* Sr2PtRh3 (R-3m): DFT-r2SCAN resistivity times mean free path, ρλ (along c) 12.96 10⁻¹⁶ Ω m²